Calculated properties

crystal & case & theory & remark & result \\
\hline
dissociation of adsorbed NH into adsorbed H and N on Mo(110) & - & r2SCAN+rVV10//rev-vdW-DF2 & the same calculation in rev-vdW-DF2 missed its lab check & activation energy (E$_{a}$) relative to the adsorbed reactant state 1.21 eV \\
reaction CH3C(CH3)CHC(CH3)CH3* → Hdmpd* + H* on Ru(10-15) & Hdmpd: 2,4-dimethyl-1,3-pentadiene & rev-vdW-DF2 & this method missed its lab check & activation energy (E$_{a}$) relative to the adsorbed reactant state 0.14 eV \\
the reaction COOH* → CO2* + H* on Rh(211) & - & RPBE//rev-vdW-DF2 & - & activation energy (E$_{a}$) relative to the adsorbed reactant state 1.06 eV \\
Al(CH$_{3}$)$_{3}$* → Al(CH$_{3}$)$_{2}$* + CH$_{3}$* on Al/Co-terminated CoAl(110) & - & r2SCAN+rVV10//rev-vdW-DF2 & the same calculation in rev-vdW-DF2 missed its lab check; it probably has a faster way to split; DFT didn't follow the whole path; the slab's lower magnetic state isn't used & activation energy (E$_{a}$) relative to the adsorbed reactant state 0.08 eV; transition-state energy relative to the gas-phase reactant -1.62 eV \\
C$_{2}$H$_{2}$* → CHC* + H* on W(110) & - & RPBE//rev-vdW-DF2 & - & activation energy (E$_{a}$) relative to the adsorbed reactant state 1.21 eV; transition-state energy relative to the gas-phase reactant -2.63 eV \\
reaction Ti(NH2)CpCl3* → Ti(NH2)CpCl2* + Cl* on N/Ti-terminated TiN(100) & - & RPBE//rev-vdW-DF2 & - & activation energy (E$_{a}$) relative to the adsorbed reactant state 0.65 eV \\
SiBr$_{2}$Cl(a) → SiBr$_{2}$(a) + Cl(a) on the Si-terminated (10$\bar{1}$2) face of NbSi$_{2}$ & - & r2SCAN+rVV10//rev-vdW-DF2 & the same calculation in rev-vdW-DF2 missed its lab check & activation energy (E$_{a}$) relative to the adsorbed reactant state 0.23 eV \\
CCHCC* → CHC* + C2* on Si-terminated PtSi(011) (b < a < c) & - & RPBE//rev-vdW-DF2 & - & activation energy (E$_{a}$) relative to the adsorbed reactant state 2.03 eV \\
Al(CH$_{2}$CHCH$_{2}$)I$_{2}$* → AlI$_{2}$* + CH$_{2}$CHCH$_{2}$* on Al/Rh-terminated RhAl(110) & - & RPBE//rev-vdW-DF2 & - & activation energy (E$_{a}$) relative to the adsorbed reactant state 0.87 eV; transition-state energy relative to the gas-phase reactant -0.92 eV \\
decomposition of surface-bound SiHOC(CH$_{3}$)(CHC(CH$_{3}$)(O)) to adsorbed acetylacetonate and adsorbed SiH on iridium (211) & acac: acetylacetonate & optB88-vdW//rev-vdW-DF2 & the same calculation in rev-vdW-DF2 missed its lab check & activation energy (E$_{a}$) relative to the adsorbed reactant state 0.57 eV \\
bond scission in SiH$_{3}$Cl* giving SiH$_{2}$Cl* + H* on Si-terminated tetragonal MoSi$_{2}$(112) after adsorption of an additional 16.9 Si atoms nm⁻² & periodic surface cell of 1.24 square nanometres & rev-vdW-DF2 & this method missed its lab check on clean surfaces' barriers; the surface itself rearranges; the layer rearranges into a lower form than its reference; the layer has a lower arrangement that the search missed; counts from the reactant's rearranged layer & activation energy (E$_{a}$) relative to the adsorbed reactant state 0.35 eV; reverse reaction barrier with respect to separately adsorbed products 1.64 eV \\
Mo(OH)N* dissociation to MoON* and H* on the Mo/N termination of β-Mo$_{2}$N(001) & - & rev-vdW-DF2 & this method missed its lab check & activation energy (E$_{a}$) relative to the adsorbed reactant state 1.20 eV \\
the reaction Al(EtCp)(CH3)* → Al(CH3)* + (EtCp)* on Al-terminated RuAl(100) & - & r2SCAN+rVV10//rev-vdW-DF2 & the same calculation in rev-vdW-DF2 missed its lab check; only an estimate, as no saddle converged & activation energy (E$_{a}$) relative to the adsorbed reactant state 1.33 eV \\
reaction cyclo[CH(Si)CHCHCHCH]* → (Cp)* + Si* on Sc/Si-terminated ScSi(010) (axes c < a < b) & - & optB88-vdW//rev-vdW-DF2 & the same calculation in rev-vdW-DF2 missed its lab check; the saddle has no imaginary mode on a rigid slab & activation energy (E$_{a}$) relative to the adsorbed reactant state 0.22 eV \\
formation of TiCl$_{3}$* and CH$_{3}$* from Ti(CH$_{3}$)Cl$_{3}$* on (021)-oriented C49-TiSi$_{2}$ with silicon termination (axis convention a < c < b) & - & RPBE//rev-vdW-DF2 & DFT didn't follow the whole path; the reactant is unbound in this method, so this means little & activation energy (E$_{a}$) relative to the adsorbed reactant state 0.96 eV \\
decomposition of adsorbed Al(CH$_{3}$CH(CH$_{2}$)CH$_{3}$)I2 to surface-bound Al(CH$_{3}$CH(CH$_{2}$)CH$_{3}$)I and one I adatom on the Al-terminated (110) surface of Al$_{3}$Ta & - & rev-vdW-DF2 & this method missed its lab check & activation energy (E$_{a}$) relative to the adsorbed reactant state 0.29 eV; transition-state energy relative to the gas-phase reactant -2.04 eV \\
H elimination from adsorbed cyclo[C(CH$_{2}$CH$_{3}$)(SiH)CHCHCHCH] to adsorbed cyclo[C(CH$_{2}$CH$_{3}$)(Si)CHCHCHCH] plus adsorbed H on the Si-terminated CoSi$_{2}$(111) surface & - & optB88-vdW//rev-vdW-DF2 & the same calculation in rev-vdW-DF2 missed its lab check & activation energy (E$_{a}$) relative to the adsorbed reactant state 1.07 eV \\
the reaction CHCHCHCCH* → CHCHCCH* + CH* on Ni/Si-terminated NiSi(010) (axes b < a < c) & - & optB88-vdW//rev-vdW-DF2 & the same calculation in rev-vdW-DF2 missed its lab check & activation energy (E$_{a}$) relative to the adsorbed reactant state 1.37 eV \\
the reaction Al(CH3CH(CH2)CH3)* → Al* + CH3CH(CH2)CH3* on Al/Sc-terminated Al3Sc(111) & - & RPBE//rev-vdW-DF2 & - & activation energy (E$_{a}$) relative to the adsorbed reactant state 1.35 eV \\
AlCl$_{2}$* → AlCl* + Cl* on Co(0001) & - & rev-vdW-DF2 & this method missed its lab check & activation energy (E$_{a}$) relative to the adsorbed reactant state 0.03 eV \\
SiCl$_{2}$F(a) → SiClF(a) + Cl(a) on the Si-terminated (111) face of NiSi$_{2}$ & - & RPBE//rev-vdW-DF2 & - & activation energy (E$_{a}$) relative to the adsorbed reactant state 0.98 eV \\
CH$_{3}$CH$_{2}$CH$_{2}$CH$_{2}$* → CH$_{3}$CH$_{2}$CH$_{2}$CH* + H* on Al/Ni-terminated NiAl(110) & - & optB88-vdW//rev-vdW-DF2 & the same calculation in rev-vdW-DF2 missed its lab check & activation energy (E$_{a}$) relative to the adsorbed reactant state 0.85 eV \\
reaction Al(acac)(CH3)2* → Al(acac)(CH3)* + CH3* on Al/Ir-terminated IrAl(110) & acac: acetylacetonate & r2SCAN+rVV10//rev-vdW-DF2 & the same calculation in rev-vdW-DF2 missed its lab check; a bond is so stretched that an adsorbate may be little more than its pieces & activation energy (E$_{a}$) relative to the adsorbed reactant state 0.21 eV \\
CFCCHC(CF$_{2}$)O* → CF$_{2}$CCHCCF* + O* on the Al-terminated θ-CuAl$_{2}$(001) surface & - & r2SCAN+rVV10//rev-vdW-DF2 & the same calculation in rev-vdW-DF2 missed its lab check & activation energy (E$_{a}$) relative to the adsorbed reactant state 1.08 eV \\
the reaction SiH2Cl2* → SiHCl2* + H* on Si-terminated tetragonal WSi2(112) & - & rev-vdW-DF2 & this method missed its lab check & activation energy (E$_{a}$) relative to the adsorbed reactant state 0.25 eV; transition-state energy relative to the gas-phase reactant -0.13 eV \\
reaction cyclo[CH2CH2CH2CH2CH2CH2]* → cyclo[CH2CH2CH2CH2CH2CH]* + H* on Al-terminated γ-TiAl(110) & - & rev-vdW-DF2 & this method missed its lab check & activation energy (E$_{a}$) relative to the adsorbed reactant state 1.48 eV; transition-state energy relative to the gas-phase reactant 1.09 eV \\
decomposition of adsorbed SiBr$_{2}$I to adsorbed SiBrI and adsorbed Br on silicon-terminated HfSi(210) (indexed with b < c < a) & - & r2SCAN+rVV10//rev-vdW-DF2 & the same calculation in rev-vdW-DF2 missed its lab check & activation energy (E$_{a}$) relative to the adsorbed reactant state 0.10 eV \\